{"formula": "gas-phase oxidative addition of HF to Pt(CH3)2 to form PtH(CH3)2F", "xc": "PBE0-D3(BJ)//ωB97X-D3(BJ)", "remark": "the same calculation in ωB97M-V missed its lab check on transition metals' reaction enthalpies", "H(products) − H(reactants) at 298 K [kJ mol⁻¹]": -19.4}
{"formula": "bare anatase TiO2(101)", "case": "C atom (bonded to 3 H and C; one of 2 alike) of intact adsorbed acetone, coverage 0.86 per nm²", "xc": "r²SCAN ΔSCF on r²SCAN+rVV10 geometries", "remark": "not checked against measurements", "C 1s binding energy shift vs. C bonded to 3 H and C in gas-phase propan-2-one [eV]": -0.02, "initial-state part of the C 1s shift (relative to C bonded to 3 H and C in gaseous acetone) [eV]": 1.15, "final-state (screening) part of the C 1s shift (relative to C bonded to 3 H and C in gaseous acetone) [eV]": -1.17}
{"formula": "β-Ga2O3", "sg": "C2/m, #12", "case": "substitutional S impurity at the O site, charge +1, spin 1/2, on the O site with 3 Ga at a mean 1.91 Å, about C1 symmetry, nucleus: O with 3 Ga at 1.87 to 2.06 Å, 2.54 Å from the atom with the most spin", "xc": "PBEsol on HSE06 geometries", "remark": "this charge is never the stable one", "isotropic ¹⁷O hyperfine constant A_iso [MHz]": -53.9, "anisotropic ¹⁷O hyperfine coupling constant b (A∥ = a + 2b) [MHz]": -38.8, "¹⁷O NQCC [MHz]": 3.52, "site spin magnetisation (Voronoi-cell integration) [electrons]": 0.249}
{"formula": "wurtzite GaN", "sg": "P6_3mc, #186", "case": "complex formed by a substitutional Cd impurity at the Ga site and a substitutional In impurity at the Ga site, charge 0, spin 1/2, about Cs symmetry, nucleus: Ga with 4 N at 1.89 to 1.95 Å, 3.91 Å from the atom with the most spin, mean of 2 alike", "xc": "DD-PBE0 on HSE06 geometries", "remark": "the isotropic part lacks core polarization", "⁶⁹Ga isotropic hyperfine coupling [MHz]": -27.2, "b(⁶⁹Ga) (axial hf term, A∥ = a + 2b) [MHz]": -0.58}
{"formula": "amorphous gallium zinc oxide with an atomic Ga:Zn ratio of 1:5", "case": "Zn atom (bonded to 4 O; 3.50 Å from the defect) at interstitial H (charge +1; as a hydroxyl; nearest metals Ga at 2.5 Å, Zn at 2.6 Å, Zn at 2.9 Å, Zn at 2.9 Å and Zn at 3.0 Å)", "xc": "LAK on r²SCAN geometries", "remark": "such values missed their lab check; a learned potential made the glass", "C_Q(⁶⁷Zn) [MHz]": -13.3}
{"formula": "the third transition state in the aqueous cleavage of the Si-Si bond of SiH(SiH3)F-SiH3 (a cluster model of silicon) by NH2O⁻", "case": "3 further explicit waters, etchant at 1 mol/L, associative path; at this point: Si-O forms", "xc": "B3LYP-D4/C-PCM", "Si–Si_LG distance (LG: leaving group) [Å]": 5.293, "imaginary frequency magnitude [cm^-1]": 51, "forming Si–O bond distance [Å]": 3.348, "attack angle relative to the bond to the leaving group [degrees]": 40}
{"formula": "amorphous In-Ga oxide (In:Ga = 2:1)", "case": "O atom (bonded to 4 In; 3.54 Å from the defect) at interstitial H (charge -1; as H on metal; nearest metals In at 1.8 Å, In at 2.0 Å, In at 2.1 Å, Ga at 3.2 Å and In at 3.5 Å)", "xc": "HSE06 on r²SCAN geometries", "remark": "such values missed their lab check; a learned potential made the glass; usually not the lowest form at this charge", "¹⁷O quadrupole coupling constant (C_Q) [MHz]": 1.93}
{"formula": "amorphous In-Ga-Zn-O (In:Ga:Zn = 2:3:1)", "case": "In atom (bonded to 5 O at 2.07 to 2.18 Å), defect-free, quenched sample 7", "xc": "r2SCAN", "remark": "such values missed their lab check, which had only other elements; a learned potential made the glass", "C_Q (e²qQ/h) of ¹¹⁵In [MHz]": -130, "EFG tensor asymmetry": 0.75}